Computed values

1. a Ge dangling bond (backed by two Ge and one O) near the interface of GeO2 on Ge(001), 0.9 Å into the Ge from interface 1, total charge +1, reaction: Ge-H + H in a bond of the channel → bare Ge + H2: HSE06 (remark: one path at one site in one model; more than one step, with one saddle converged; not checked against measurements) saddle-point energy measured from the separated neutral dangling bond, H2 in vacuum and a hole at the valence band maximum of germanium 1.47 eV
2. Si dangling bond (backed by two O and one Ge) near the interface of SiO2 on Ge(001), 1.1 Å into the amorphous SiO2 from interface 2, total charge +1, reaction: Si-H + H on an anion → bare Si + H2: HISS (remark: one path at one site in one model; the bonds that change differ from those named; the same calculation in HSE06 missed its lab check) saddle-point energy measured from the separated neutral dangling bond, H2 in vacuum and a hole at the valence band maximum of germanium -0.07 eV, final-state energy minus the summed energies of the lone neutral dangling bond, gas-phase H2 and a hole at the Ge valence band edge -1.38 eV